{"formula": "orthorhombic In₂Au₂Mg", "sg": "Pmmn", "xc": "DFT (r2SCAN)", "bulk elastic modulus [GPa]": 80}
{"formula": "tetragonal SnZnAg₂S₄", "sg": "I4̄2m", "xc": "the study of doping limits (r2SCAN, against HSE06's band edges)", "E_CBM − E_pin for n-type doping [eV]": 0.22, "E_pin(p-type) − E_VBM [eV]": 0.06, "larger of the n-type and p-type doping limits [eV]": 0.22}
{"formula": "rhombohedral InBiO₃", "sg": "R3c", "xc": "r2SCAN+rVV10", "magnetic moment [μ_B/atom]": 0.00}
{"formula": "hexagonal Au₂Pd₃Ba", "sg": "P6/mmm", "xc": "DFT (r2SCAN)", "formation energy [eV/atom]": -0.53}